Relaxed structures from a DFT study of these cases:
- a regular Si-Si bond with added 2 Cl near the interface of SiO2 on Si(001) (model 2)
- a regular Si-Si bond near the interface of SiO2 on Si(001) (model 2)

They can include metastable forms and reference structures, such as a clean host or a free molecule. Learned potentials proposed many of the starting structures, and made any amorphous part.

A periodic cell (Cl2H6O84Si167), relaxed in r2SCAN:
259
Lattice="12.1738 0 0 0 12.1738 0 0.0833 -0.0539 29.9199" pbc="T T T"
H 12.109 8.176 0.06
Si 9.06 6.947 0.196
Si 7.027 10.751 0.535
O 7.837 7.928 0.643
Si 4.099 5.229 0.658
Si 0.923 0.41 0.826
O 8.592 5.569 0.91
O 3.814 6.773 1.046
H 3.518 1.225 1.071
Si 10.061 3.006 1.099
Si 11.147 7.749 1.091
O 2.023 11.411 1.137
Si 4.9 1.755 1.201
Si 0.024 4.093 1.228
Si 10.895 11.644 1.253
Si 7.297 8.831 1.923
O 2.955 9.079 1.877
Si 6.126 0.046 2.203
Si 8.714 4.584 2.216
Si 1.116 2.324 2.312
Si 4.715 3.741 2.367
Si 3.509 7.628 2.404
Si 2.489 10.546 2.446
Si 9.899 1.142 2.482
Si 12.03 6.059 2.467
Si 10.966 9.65 2.456
Si 6.719 4.253 3.525
Si 5.562 7.976 3.487
Si 7.902 0.649 3.63
Si 9.005 9.172 3.609
Si 4.33 11.476 3.604
Si 2.941 2.984 3.684
Si 1.771 6.654 3.704
Si 10.245 5.441 3.816
Si 0.61 10.203 3.819
Si 11.623 1.794 3.879
Si 6.096 6.101 4.887
Si 3.652 1.135 4.975
Si 7.279 2.459 4.99
Si 9.601 7.329 5.034
Si 4.907 9.686 5.001
Si 8.455 10.974 5.004
Si 2.359 4.812 5.052
Si 0.021 12.081 5.124
Si 10.935 3.634 5.157
Si 1.185 8.405 5.159
Si 4.258 5.449 6.306
Si 1.867 0.528 6.415
Si 5.458 1.8 6.351
Si 9.079 3.007 6.43
Si 7.821 6.674 6.396
Si 11.463 7.859 6.42
Si 3.069 9.059 6.388
Si 6.671 10.327 6.392
Si 10.298 11.517 6.386
Si 0.581 4.236 6.485
Si 4.838 3.625 7.718
Si 3.636 7.239 7.739
Si 6.065 12.147 7.731
Si 9.709 1.16 7.761
Si 1.208 2.356 7.77
Si 8.461 4.845 7.764
Si 12.098 6.058 7.807
Si 7.237 8.495 7.759
Si 10.884 9.701 7.756
Si 2.446 10.874 7.764
Si 7.896 0.53 9.105
Si 11.55 1.736 9.134
Si 3.018 2.994 9.117
Si 6.646 4.214 9.121
Si 1.782 6.683 9.11
Si 5.421 7.879 9.123
Si 9.07 9.075 9.11
Si 0.561 10.303 9.083
Si 4.261 11.515 9.105
Si 10.283 5.424 9.155
Si 7.257 2.341 10.439
Si 2.374 4.837 10.448
Si 3.617 1.133 10.469
Si 10.912 3.566 10.475
Si 6.045 6.064 10.472
Si 9.685 7.279 10.486
Si 1.14 8.511 10.473
Si 4.838 9.71 10.496
Si 8.494 10.883 10.491
Si 12.15 12.074 10.521
Si 5.45 1.705 11.808
Si 9.079 2.904 11.799
Si 0.553 4.232 11.828
Si 4.201 5.446 11.793
Si 7.868 6.685 11.837
Si 2.946 9.186 11.803
Si 1.818 0.513 11.88
Si 11.493 7.892 11.867
Si 6.682 10.292 11.862
Si 10.327 11.407 11.889
Si 3.513 7.328 13.047
Si 1.215 2.394 13.137
Si 4.837 3.562 13.078
Si 8.447 4.774 13.06
Si 9.669 1.059 13.178
Si 12.034 6.048 13.193
Si 6.015 12.073 13.249
Si 7.326 8.515 13.258
Si 10.938 9.627 13.39
Si 2.395 10.893 13.371
Si 11.556 1.697 14.402
Si 6.646 4.169 14.415
Si 1.732 6.721 14.433
Si 5.329 7.949 14.35
Si 3.079 2.964 14.472
Si 10.182 5.335 14.5
Si 7.851 0.459 14.59
Si 4.261 11.466 14.748
Si 9.123 9.058 14.832
Si 0.576 10.283 14.826
Si 2.523 4.911 15.633
Si 5.97 6.095 15.556
Si 10.889 3.465 15.727
Si 7.379 2.418 15.792
Si 9.018 6.851 15.909
Si 12.138 0.102 16.006
Si 3.678 1.243 15.979
O 7.392 6.813 15.99
Si 1.375 8.38 16.103
Si 4.955 9.545 16.069
Si 8.506 10.952 16.176
Si 0.571 4.346 16.783
O 11.948 5.786 17.047
Si 4.129 5.988 17.02
Si 10.101 0.257 17.231
Si 5.604 1.975 17.186
Si 9.297 2.515 17.181
Si 1.783 0.87 17.325
Si 3.408 8.289 17.335
Si 6.787 9.934 17.532
Cl 9.2 5.974 17.794
Si 0.265 7.134 17.773
O 5.376 3.314 18.085
O 6.211 0.867 18.206
H 2.153 11.919 18.223
Si 1.454 2.975 18.452
O 11.266 7.774 18.645
O 9.072 3.128 18.702
Si 4.279 4.356 18.666
O 2.932 3.483 18.946
O 3.193 8.71 18.927
O 10.34 10.137 18.922
Si 6.099 11.628 18.973
Cl 1.542 6.185 19.149
Si 7.244 8.453 19.433
Si 10.644 11.667 19.357
O 6.361 7.065 19.476
Si 10.36 8.691 19.609
O 4.609 11.571 19.61
O 0.486 2.939 19.751
O 8.834 8.185 19.756
O 12.188 11.841 19.862
O 4.832 4.952 20.066
O 7.178 11.596 20.186
Si 8.919 3.07 20.313
Si 3.114 8.477 20.543
Si 5.424 6.353 20.617
H 6.717 9.219 20.582
O 9.734 12.046 20.649
O 7.977 1.832 20.73
O 2.43 0.092 20.853
O 10.366 2.832 20.983
O 8.252 4.398 20.97
O 4.17 7.321 20.987
O 11.141 8.848 21.004
Si 3.804 11.411 20.997
Si 8.219 0.274 21.071
O 1.605 8.24 21.09
Si 0.854 0.023 21.213
Si 11.958 2.803 21.19
O 3.548 9.849 21.263
O 0.301 1.411 21.83
O 11.865 6.544 21.806
Si 0.16 8.088 21.795
O 6.345 5.963 21.899
O 0.165 3.987 22.198
O 4.691 11.922 22.241
Si 7.354 4.75 22.288
O 0.707 11.053 22.322
H 8.027 0.003 22.496
O 6.557 3.414 22.755
Si 12.064 5.396 22.914
O 0.163 8.734 23.285
O 8.262 5.197 23.56
Si 0.083 10.322 23.605
O 1.191 5.83 23.745
Si 4.649 0.091 23.816
O 10.737 10.848 23.788
O 4.955 1.662 23.922
O 10.823 5.376 23.935
Si 6.154 2.696 24.149
O 3.185 11.928 24.413
Si 9.467 4.823 24.582
O 9.637 3.215 24.738
O 5.756 11.457 24.655
O 7.402 1.9 24.82
O 8.246 10.687 24.805
O 5.583 6.427 24.95
O 6.35 8.931 24.95
O 0.968 10.629 24.929
O 3.267 5.175 25.023
Si 9.766 11.148 25.046
O 5.613 3.833 25.148
Si 1.686 5.399 25.203
O 9.716 0.584 25.273
Si 6.763 10.434 25.368
Si 8.896 1.969 25.452
Si 4.776 5.147 25.52
Si 2.423 11.038 25.519
O 0.981 3.978 25.593
Si 6.064 7.655 25.88
O 3.308 9.736 25.895
O 9.227 5.496 26.042
O 1.336 6.605 26.232
O 10.368 10.203 26.211
O 2.917 2.497 26.6
O 7.401 7.272 26.703
O 0.464 1.56 26.817
Si 1.37 2.927 26.773
O 4.892 7.969 26.947
O 2.218 11.814 26.921
O 8.802 2.286 27.032
O 6.696 10.553 26.999
O 4.752 5.226 27.138
H 3.618 2.7 27.229
Si 8.3 6.049 27.251
Si 3.744 9.035 27.299
O 12.049 8.504 27.497
Si 1.127 7.437 27.609
Si 11.168 9.883 27.567
Si 0.934 0.251 27.686
O 7.325 4.846 27.755
O 2.453 8.314 27.95
O 12.061 11.206 27.862
O 5.448 2.952 28.075
O 1.082 3.722 28.135
Si 5.792 4.545 28.156
O 5.532 0.326 28.25
O 4.418 10.104 28.326
Si 5.844 10.897 28.363
O 9.276 0.163 28.477
Si 8.89 1.739 28.534
O 9.171 6.605 28.505
O 10.024 9.801 28.74
O 0.95 6.298 28.767
Si 5.879 1.706 29.033
O 1.27 0.775 29.185
O 7.472 1.853 29.296
Si 1.312 4.788 29.304
O 9.905 2.64 29.407
O 5.506 5.133 29.628
Si 9.395 11.101 29.563
O 2.894 4.676 29.72

A periodic cell (Cl2H6O84Si167, charge +2), relaxed in r2SCAN:
259
Lattice="12.1738 0 0 0 12.1738 0 0.0833 -0.0539 29.9199" pbc="T T T"
H 12.115 8.167 0.054
Si 9.063 6.955 0.219
Si 7.032 10.752 0.526
Si 4.098 5.235 0.656
O 7.84 7.939 0.654
Si 0.924 0.412 0.82
O 8.586 5.583 0.936
O 3.823 6.781 1.045
H 3.521 1.224 1.089
Si 10.062 3.009 1.088
Si 11.155 7.753 1.092
O 2.03 11.419 1.134
Si 4.904 1.756 1.2
Si 0.024 4.098 1.209
Si 10.901 11.646 1.253
Si 7.299 8.844 1.926
O 2.962 9.087 1.877
Si 6.136 0.049 2.196
Si 8.72 4.582 2.222
Si 1.12 2.332 2.297
Si 4.721 3.747 2.362
Si 3.516 7.635 2.399
Si 2.497 10.554 2.439
Si 9.907 1.148 2.477
Si 12.037 6.06 2.461
Si 10.976 9.654 2.456
Si 6.723 4.255 3.523
Si 5.568 7.983 3.484
Si 7.913 0.652 3.623
Si 9.014 9.178 3.608
Si 4.341 11.483 3.595
Si 2.944 2.99 3.671
Si 1.777 6.661 3.696
Si 10.256 5.444 3.815
Si 0.619 10.213 3.814
Si 11.633 1.803 3.87
Si 6.106 6.108 4.878
Si 3.659 1.143 4.96
Si 7.288 2.462 4.981
Si 2.369 4.82 5.039
Si 9.613 7.337 5.03
Si 4.914 9.692 4.992
Si 8.467 10.98 5.002
Si 0.031 12.092 5.116
Si 10.949 3.64 5.153
Si 1.194 8.415 5.15
Si 5.465 1.805 6.335
Si 4.267 5.457 6.291
Si 1.877 0.541 6.403
Si 9.089 3.012 6.419
Si 7.83 6.682 6.388
Si 11.474 7.871 6.415
Si 3.075 9.073 6.377
Si 6.678 10.332 6.382
Si 10.313 11.523 6.382
Si 0.596 4.25 6.475
Si 9.716 1.166 7.749
Si 4.852 3.632 7.698
Si 3.642 7.249 7.717
Si 6.064 12.152 7.717
Si 1.226 2.373 7.755
Si 8.472 4.853 7.751
Si 12.112 6.07 7.799
Si 7.248 8.505 7.751
Si 10.908 9.713 7.759
Si 2.459 10.89 7.753
Si 7.894 0.534 9.082
Si 11.564 1.749 9.105
Si 3.04 3.006 9.1
Si 6.657 4.219 9.105
Si 10.293 5.434 9.14
Si 1.799 6.695 9.1
Si 5.42 7.894 9.101
Si 9.084 9.091 9.101
Si 0.591 10.317 9.089
Si 4.264 11.536 9.104
Si 7.253 2.337 10.42
Si 10.916 3.568 10.447
Si 2.403 4.848 10.428
Si 6.041 6.075 10.438
Si 3.627 1.161 10.474
Si 9.701 7.293 10.47
Si 1.186 8.522 10.477
Si 4.84 9.721 10.479
Si 8.501 10.902 10.478
Si 12.178 12.107 10.504
Si 5.459 1.724 11.822
Si 9.081 2.888 11.763
Si 0.578 4.213 11.775
Si 4.223 5.45 11.791
Si 7.859 6.705 11.791
Si 11.521 7.915 11.841
Si 2.99 9.184 11.838
Si 6.674 10.315 11.835
Si 10.345 11.46 11.85
Si 1.83 0.548 11.89
Si 8.386 4.762 12.967
Si 4.848 3.583 13.104
Si 12.082 6.033 13.106
Si 3.618 7.328 13.088
Si 9.685 1.081 13.185
Si 1.208 2.427 13.162
Si 7.315 8.533 13.225
Si 6.014 12.075 13.246
Si 10.965 9.689 13.325
Si 2.415 10.926 13.367
Si 10.164 5.344 14.303
Si 6.66 4.198 14.444
Si 1.765 6.689 14.374
Si 11.543 1.766 14.454
Si 3.08 2.968 14.505
Si 5.426 7.929 14.476
Si 7.858 0.456 14.567
Si 9.114 9.216 14.731
Si 0.558 10.374 14.793
Si 4.269 11.473 14.764
Si 9.105 7.015 15.544
Si 2.771 5.021 15.617
Si 10.709 3.551 15.703
Si 6.176 6.109 15.719
Si 7.335 2.386 15.754
Si 1.359 8.39 15.94
Si 3.667 1.237 16.012
Si 12.109 0.166 16.091
Si 4.93 9.56 16.129
Si 8.473 11.002 16.215
O 7.693 6.615 16.265
O 11.936 4.142 16.638
Si 1.262 4.29 17.138
Si 4.283 5.99 17.13
Si 5.599 1.959 17.183
Si 9.185 2.578 17.183
Si 10.055 0.307 17.328
Si 3.353 8.227 17.345
Si 1.851 0.705 17.421
Cl 10.259 6.329 17.438
Si 12.057 7.52 17.524
Si 6.788 9.951 17.601
O 5.506 3.349 18.042
H 2.198 11.622 18.134
O 6.115 0.838 18.225
O 8.993 3.427 18.597
O 11.483 8.583 18.55
Si 1.79 2.708 18.718
Cl 0.933 6.018 18.711
Si 4.442 4.304 18.793
O 3.035 8.553 18.922
Si 6.063 11.633 19.058
O 3.215 3.318 19.243
Si 7.389 8.429 19.416
O 9.795 10.307 19.387
O 6.38 7.145 19.526
O 8.969 7.925 19.491
Si 10.449 11.785 19.532
O 4.552 11.467 19.627
Si 10.303 8.829 19.674
O 0.665 2.905 19.856
O 12.038 11.748 19.906
O 5.045 4.946 20.135
Si 8.905 3.263 20.222
O 7.105 11.747 20.293
O 7.886 2.055 20.539
Si 3.026 8.371 20.547
H 7.15 9.241 20.628
O 10.395 2.919 20.749
Si 5.497 6.399 20.69
O 2.328 0.063 20.787
O 9.654 0.214 20.804
O 8.33 4.556 21.011
O 4.162 7.287 20.976
O 1.531 7.96 21.01
Si 3.684 11.345 20.989
Si 8.093 0.558 21.111
O 11.09 8.735 21.052
Si 11.932 2.765 21.198
O 3.339 9.788 21.222
Si 0.763 12.13 21.224
O 0.163 1.332 21.822
O 11.777 6.426 21.829
Si 0.119 7.954 21.818
O 6.412 6.067 21.979
O 4.566 11.822 22.234
O 0.087 3.889 22.278
O 0.707 10.977 22.32
Si 7.418 4.833 22.351
H 7.841 0.444 22.546
O 6.637 3.47 22.762
Si 12.046 5.32 22.974
O 0.206 8.657 23.271
O 8.321 5.257 23.62
Si 0.099 10.246 23.62
O 1.221 5.784 23.702
Si 4.636 0.072 23.795
O 5.015 1.633 23.774
O 10.752 10.769 23.79
Si 6.175 2.687 24.115
O 10.871 5.355 24.056
O 3.184 11.972 24.452
O 5.754 11.426 24.601
O 9.627 3.196 24.734
Si 9.492 4.811 24.658
O 7.402 1.881 24.809
O 8.243 10.676 24.763
O 5.638 6.383 24.949
O 6.366 8.904 24.936
O 1.002 10.574 24.918
O 3.287 5.208 25.007
Si 9.764 11.117 25.034
O 5.573 3.782 25.12
O 9.724 0.559 25.233
Si 1.705 5.397 25.188
Si 6.763 10.417 25.34
Si 8.897 1.938 25.444
Si 4.79 5.125 25.514
Si 2.44 11.03 25.53
O 1.011 3.971 25.578
Si 6.09 7.629 25.874
O 3.354 9.742 25.878
O 9.255 5.46 26.116
O 1.319 6.612 26.189
O 10.344 10.185 26.216
O 2.942 2.484 26.568
O 7.424 7.262 26.709
O 0.481 1.552 26.799
Si 1.396 2.914 26.756
O 4.9 7.938 26.922
O 2.209 11.783 26.935
O 8.802 2.251 27.021
O 6.693 10.56 26.968
O 4.759 5.199 27.129
H 3.638 2.662 27.21
Si 8.305 6.041 27.29
Si 3.763 9.015 27.279
O 12.049 8.502 27.484
Si 1.126 7.433 27.579
Si 11.161 9.875 27.568
Si 0.925 0.244 27.682
O 7.327 4.836 27.777
O 12.041 11.209 27.849
O 2.458 8.304 27.91
O 5.45 2.938 28.076
O 1.116 3.707 28.121
O 5.522 0.312 28.247
Si 5.791 4.53 28.163
O 4.438 10.071 28.319
Si 5.85 10.886 28.345
O 9.287 0.15 28.478
Si 8.891 1.722 28.53
O 9.174 6.608 28.535
O 0.953 6.29 28.732
O 10.028 9.788 28.751
Si 5.879 1.689 29.029
O 1.259 0.774 29.179
O 7.472 1.83 29.292
Si 1.317 4.787 29.283
O 9.898 2.637 29.4
O 5.502 5.129 29.627
Si 9.401 11.092 29.566
O 2.89 4.684 29.728

A periodic cell (Cl2H6O84Si167), relaxed in r2SCAN:
259
Lattice="12.1738 0 0 0 12.1738 0 0.0833 -0.0539 29.9199" pbc="T T T"
H 12.108 8.177 0.059
Si 9.06 6.947 0.196
Si 7.028 10.751 0.535
O 7.838 7.928 0.643
Si 4.1 5.229 0.658
Si 0.923 0.41 0.826
O 8.592 5.569 0.909
O 3.815 6.774 1.046
H 3.518 1.226 1.072
Si 10.062 3.007 1.099
Si 11.147 7.749 1.091
O 2.024 11.411 1.137
Si 4.901 1.756 1.201
Si 0.025 4.094 1.227
Si 10.896 11.645 1.253
Si 7.297 8.831 1.923
O 2.956 9.08 1.877
Si 6.126 0.046 2.203
Si 8.715 4.584 2.215
Si 1.117 2.325 2.311
Si 4.716 3.742 2.367
Si 3.51 7.628 2.404
Si 2.489 10.546 2.446
Si 9.9 1.143 2.481
Si 12.031 6.06 2.467
Si 10.967 9.65 2.456
Si 6.72 4.254 3.525
Si 5.562 7.977 3.488
Si 7.903 0.65 3.63
Si 9.005 9.172 3.609
Si 4.331 11.477 3.604
Si 2.941 2.985 3.684
Si 1.771 6.655 3.704
Si 10.245 5.441 3.815
Si 0.61 10.204 3.819
Si 11.624 1.794 3.879
Si 6.097 6.102 4.887
Si 3.652 1.136 4.974
Si 7.279 2.46 4.989
Si 9.602 7.33 5.034
Si 4.908 9.686 5
Si 8.456 10.975 5.003
Si 2.359 4.813 5.052
Si 0.021 12.082 5.124
Si 10.936 3.634 5.156
Si 1.186 8.406 5.158
Si 4.258 5.449 6.306
Si 1.867 0.529 6.415
Si 5.458 1.801 6.35
Si 9.08 3.007 6.43
Si 7.822 6.675 6.395
Si 11.463 7.859 6.42
Si 3.069 9.06 6.388
Si 6.672 10.328 6.391
Si 10.299 11.518 6.386
Si 0.582 4.237 6.484
Si 4.838 3.626 7.718
Si 3.636 7.24 7.738
Si 6.066 12.148 7.731
Si 9.709 1.161 7.761
Si 1.208 2.357 7.77
Si 8.461 4.846 7.764
Si 12.098 6.058 7.806
Si 7.237 8.496 7.758
Si 10.884 9.702 7.756
Si 2.446 10.875 7.763
Si 7.896 0.53 9.104
Si 11.55 1.737 9.134
Si 3.018 2.995 9.117
Si 6.646 4.214 9.121
Si 1.782 6.683 9.11
Si 5.421 7.88 9.123
Si 9.069 9.075 9.11
Si 0.56 10.303 9.083
Si 4.261 11.515 9.104
Si 10.283 5.425 9.155
Si 7.257 2.341 10.439
Si 2.374 4.837 10.448
Si 3.617 1.134 10.468
Si 10.912 3.567 10.475
Si 6.045 6.064 10.472
Si 9.685 7.279 10.486
Si 1.14 8.512 10.472
Si 4.838 9.711 10.495
Si 8.493 10.884 10.49
Si 12.15 12.075 10.521
Si 5.449 1.705 11.808
Si 9.079 2.904 11.799
Si 0.553 4.233 11.828
Si 4.201 5.447 11.793
Si 7.868 6.686 11.837
Si 2.946 9.186 11.802
Si 1.818 0.513 11.88
Si 11.493 7.892 11.866
Si 6.681 10.292 11.861
Si 10.326 11.408 11.889
Si 3.513 7.329 13.046
Si 1.215 2.395 13.136
Si 4.837 3.562 13.078
Si 8.446 4.775 13.059
Si 9.668 1.06 13.177
Si 12.034 6.048 13.192
Si 6.015 12.073 13.248
Si 7.325 8.515 13.257
Si 10.938 9.628 13.39
Si 2.395 10.893 13.37
Si 11.556 1.697 14.402
Si 6.646 4.169 14.415
Si 1.732 6.721 14.432
Si 5.329 7.948 14.35
Si 3.079 2.965 14.472
Si 10.181 5.335 14.5
Si 7.851 0.459 14.589
Si 4.26 11.466 14.747
Si 9.122 9.058 14.831
Si 0.575 10.283 14.825
Si 2.523 4.912 15.632
Si 5.971 6.095 15.556
Si 10.889 3.465 15.727
Si 7.378 2.418 15.792
Si 9.018 6.851 15.91
Si 12.138 0.102 16.006
Si 3.677 1.243 15.978
O 7.392 6.813 15.991
Si 1.375 8.38 16.102
Si 4.954 9.545 16.069
Si 8.506 10.952 16.176
Si 0.57 4.346 16.782
O 11.947 5.786 17.046
Si 4.129 5.987 17.02
Si 10.101 0.256 17.23
Si 5.603 1.974 17.185
Si 9.297 2.514 17.181
Si 1.783 0.87 17.324
Si 3.407 8.288 17.335
Si 6.786 9.933 17.531
Cl 9.2 5.974 17.795
Si 0.265 7.134 17.773
O 5.374 3.312 18.086
O 6.212 0.865 18.204
H 2.153 11.92 18.222
Si 1.453 2.975 18.451
O 11.265 7.776 18.642
O 9.073 3.126 18.703
Si 4.278 4.356 18.666
O 2.93 3.484 18.947
O 3.193 8.71 18.927
O 10.336 10.137 18.923
Si 6.099 11.627 18.973
Cl 1.54 6.184 19.15
Si 7.243 8.452 19.433
Si 10.644 11.666 19.357
O 6.36 7.065 19.476
Si 10.358 8.69 19.609
O 4.609 11.573 19.61
O 0.483 2.938 19.749
O 8.833 8.184 19.756
O 12.189 11.838 19.861
O 4.832 4.951 20.066
O 7.179 11.595 20.184
Si 8.918 3.07 20.313
Si 3.114 8.476 20.543
Si 5.424 6.352 20.618
H 6.715 9.218 20.582
O 9.735 12.048 20.648
O 7.976 1.832 20.73
O 2.429 0.09 20.853
O 10.365 2.834 20.985
O 8.25 4.397 20.97
O 4.169 7.32 20.987
O 11.141 8.846 21.003
Si 3.804 11.411 20.997
Si 8.219 0.274 21.07
O 1.605 8.24 21.09
Si 0.853 0.021 21.212
Si 11.958 2.802 21.189
O 3.549 9.848 21.262
O 0.3 1.409 21.828
O 11.867 6.542 21.805
Si 0.16 8.086 21.794
O 6.344 5.962 21.9
O 0.168 3.986 22.197
O 4.69 11.923 22.242
Si 7.353 4.749 22.288
O 0.706 11.051 22.322
H 8.028 0.001 22.495
O 6.555 3.413 22.753
Si 12.065 5.394 22.913
O 0.162 8.732 23.285
O 8.261 5.194 23.561
Si 0.083 10.32 23.605
O 1.191 5.829 23.745
Si 4.649 0.091 23.816
O 10.737 10.847 23.788
O 4.953 1.662 23.923
O 10.822 5.374 23.932
Si 6.153 2.696 24.148
O 3.184 11.927 24.414
Si 9.467 4.822 24.582
O 9.637 3.214 24.739
O 5.757 11.458 24.655
O 7.402 1.9 24.818
O 8.246 10.685 24.805
O 5.58 6.428 24.949
O 6.348 8.931 24.95
O 0.969 10.626 24.928
O 3.267 5.172 25.024
Si 9.766 11.146 25.046
O 5.615 3.834 25.148
Si 1.686 5.398 25.204
O 9.715 0.583 25.273
Si 6.763 10.434 25.368
Si 8.895 1.967 25.452
Si 4.776 5.147 25.52
Si 2.423 11.036 25.519
O 0.98 3.978 25.593
Si 6.064 7.655 25.88
O 3.309 9.735 25.895
O 9.229 5.496 26.041
O 1.337 6.604 26.233
O 10.367 10.202 26.211
O 2.917 2.493 26.601
O 7.402 7.271 26.7
O 0.463 1.559 26.818
Si 1.37 2.926 26.773
O 4.893 7.969 26.949
O 2.217 11.813 26.921
O 8.799 2.284 27.032
O 6.696 10.553 27
O 4.753 5.225 27.137
H 3.619 2.703 27.226
Si 8.301 6.049 27.249
Si 3.745 9.035 27.3
O 12.05 8.503 27.497
Si 1.127 7.436 27.609
Si 11.168 9.882 27.568
Si 0.934 0.25 27.686
O 7.326 4.846 27.754
O 2.454 8.313 27.95
O 12.061 11.206 27.863
O 5.451 2.952 28.074
O 1.083 3.721 28.135
Si 5.793 4.545 28.156
O 5.533 0.326 28.251
O 4.418 10.104 28.327
Si 5.844 10.897 28.363
O 9.277 0.163 28.477
Si 8.891 1.738 28.534
O 9.171 6.606 28.505
O 10.024 9.801 28.74
O 0.95 6.297 28.767
Si 5.88 1.705 29.034
O 1.27 0.774 29.185
O 7.473 1.852 29.298
Si 1.313 4.788 29.304
O 9.906 2.64 29.407
O 5.507 5.133 29.627
Si 9.396 11.1 29.563
O 2.895 4.676 29.72
